DFT results

SnSi3 (space group C2), neutral Sn interstitial, 32-atom cell | vdW-DF-C09 | D(E) averaged from about 0.4 eV below to about 0.4 eV above EF: 0.240 states/eV per atom
ordered CoSi0.25Ge0.75 (space group R3, #146), zinc incorporated on the cobalt sublattice (Zn(Co)) (next to 6 Co, 6 Ge and 1 Si), +1% (0001) biaxial strain ({111} of the parent cubic lattice), 6.25% Zn-doped | GGA-PBE | unit-cell parameter a: 6.568 Å | cell length c: 7.937 Å | mean distance between the dopant and its 13 nearest neighbours: 2.679 Å | relative change in mean atomic volume: 1.172 %
Ga2AlBP4 (space group P-42m, #111) | GGA-PBE | V/N: 18.4 Å^3/atom
ordered In0.5Ga0.5P0.75As0.25 (space group Amm2, #38) | PET-OMat-S (machine-learned potential) | V/N: 24.3 Å^3/atom
GaIn2AsSb2(11-20) surface (space group P3m1, #156), 4.5 Å slab | LDA | electron affinity: 3.86 eV
NaMgF3 (space group Pnma), (001) surface, 10.7 Å film | r²SCAN | mean nearest-neighbor separation: 2.010 Å | film thickness (nucleus to nucleus): 9.755 Å | minimum nearest-neighbour distance: 1.887 Å
Pb2F2ClBr (space group P4mm, #99), oxygen incorporated on the chlorine sublattice (O(Cl)), substituted fraction x = 1/4 | GGA-PBE | total spin moment per cell: 1 Bohr magnetons | highest spin moment of any atom: 0.372 Bohr magnetons
VTaC2(110) surface (space group P4/mmm, #123), 6.5 Å slab | PW91 | theoretical bandgap energy: 0.00 eV
ordered W0.5Mo0.5Te2 (space group Pmma, #51), ultrathin sheet, 1L | HSE06@PBE | theoretical bandgap energy: 1.50 eV
Ta3Hf2C5(010) surface (space group Immm, #71), 9.0 Å slab | GGA-PBEsol | D(E) averaged from about 0.2 eV below to about 0.2 eV above EF: 0.215 states/eV per atom
TiHf2S6, neutral hafnium vacancy defect (v(Hf)) in a sheet, 36 atoms per supercell | HSE (remark: doubtful: a hybrid seldom loses a moment, so this one has probably kept a false state from its start) | theoretical widest band gap in the vicinity of the Fermi level: 1.443 eV | theoretical electronic gap between occupied and empty levels: 0.000 eV | total spin moment per cell: 0.000 Bohr magnetons | highest spin moment of any atom: 0.005 Bohr magnetons
MoNb2TiN4 (space group P3m1, #156), neutral niobium-on-molybdenum antisite defect (Nb(Mo)), 32 atoms per supercell | GGA-PBE | D(E) averaged from about 0.4 eV below to about 0.4 eV above EF: 0.410 states/eV per atom
Ca6Ge2SO (space group C2/m, #12) | GGA-PBEsol | E_f: -1.35 eV atom⁻¹
TiGeO4(010) surface (space group Cmmm, #65), 9.6 Å slab | GGA-PBEsol | ionization potential (IP): 7.47 eV
ZnHgMgS3(11-20) surface (space group P3m1, #156), 4.0 Å slab | GGA-PBEsol | surface energy γ: 0.30 J m⁻²
HfSn2SiO8 (space group C2) | GGA-PBE | E_f: -2.16 eV atom⁻¹
face-centered cubic Ir(001) surface, 7.7 Å slab | optB86b-vdW | D(E) averaged from about 0.2 eV below to about 0.2 eV above EF: 1.469 states/eV per atom
monoclinic NiNaO2, neutral oxygen vacancy defect (v(O)), 36 atoms per supercell | GGA-PBEsol | D(E) averaged from about 0.4 eV below to about 0.4 eV above EF: 0.309 states/eV per atom | spin polarisation of the electronic states near the Fermi level: 39.82 % | total spin moment per cell: 8.286 Bohr magnetons | highest spin moment of any atom: 0.945 Bohr magnetons
ZrSnS4 (space group Imma), P substituting for S (next to 1 Sn and 2 Zr), 1 in 16 | PBE+rVV10L (remark: doubtful: it includes the strain energy of another functional's geometry) | substitution energy E_sub: 2.37 eV
zinc-blende Sn0.5Ge0.5 | GGA-PBE (remark: doubtful: it includes the strain energy of another functional's geometry) | E_f: 0.04 eV atom⁻¹
NbWCN (space group P3m1), Hf substituting for W, 1 in 9 | GGA-PBEsol (remark: doubtful: it includes the strain energy of another functional's geometry) | substitution energy E_sub: -2.29 eV
Pt3Mn, (111)-oriented film, ~9 Å thick | GGA-PBEsol | D(E) averaged from about 0.2 eV below to about 0.2 eV above EF: 0.989 states/eV per atom | spin polarisation of the electronic states near the Fermi level: 4.82 % | highest spin moment of any atom: 3.916 Bohr magnetons
Pb2TeS (space group P4/mmm) | GGA-PBEsol | ΔE_mix vs. Fm-3m PbS and Fm-3m PbTe: 86.47 meV atom⁻¹
ordered InGa0.5Al0.5O3 (space group R-3, #148) | SevenNet-0+D3(BJ) (machine-learned potential) (remark: without LO-TO splitting) | maximum zone-center phonon frequency (no LO-TO splitting): 655 cm^-1
alpha-Al2O3 (space group R-3c, #167) | PBEsol+D3 | E_f: -3.13 eV atom⁻¹; vs expt.: formation enthalpy = -1675.7 kJ/mol (rhombohedral, 298 K)
Nb3ZrC2N2 (space group P3m1, #156), neutral carbon vacancy defect (v(C)) (next to 3 Nb and 3 Zr), supercell size: 32 atoms, reference: pure elements | PET-MAD-S 1.6 (machine-learned potential) | E_form: 1.44 eV
Pt3TeSe5 (space group P3m1, #156), phosphorus incorporated on the selenium sublattice (P(Se)) (site 3 of 5), 20% P doping | r2SCAN+D3(BJ) (remark: doubtful: the average over energy may be far from the value at the Fermi level itself, and can even change the other way) | D(E) averaged from about 0.4 eV below to about 0.4 eV above EF: 0.273 states/eV per atom
ordered Hf0.6Zr0.4N (space group C2/m, #12) | GGA-PBEsol | D(E) averaged from about 0.4 eV below to about 0.4 eV above EF: 0.314 states/eV per atom
ordered AlTe0.25Se0.5S0.25 (space group P3m1, #156), bromine incorporated on the selenium sublattice (Br(Se)) (site 2 of 2), substituted fraction x = 1/8 | PBE+D3(BJ) (remark: doubtful: the moment doesn't fit the electron count, so bands are partly filled on this k-mesh) | theoretical electronic gap between occupied and empty levels: 0.000 eV
GaIn2ScO6(11-20) surface (space group P-6m2, #187), 5.1 Å slab | GGA-PBE | mean nearest-neighbor separation: 1.977 Å | film thickness (nucleus to nucleus): 3.660 Å | minimum nearest-neighbour distance: 1.857 Å
TiTaSi2 (space group P-6m2), (11-20) surface, 4.4 Å film | GGA-PBEsol | D(E) averaged from about 0.2 eV below to about 0.2 eV above EF: 0.906 states/eV per atom
V2N3(10-10) surface (space group P-3m1, #164), 4.8 Å slab | GGA-PBEsol | mean nearest-neighbor separation: 1.657 Å | film thickness (nucleus to nucleus): 3.441 Å | minimum nearest-neighbour distance: 1.269 Å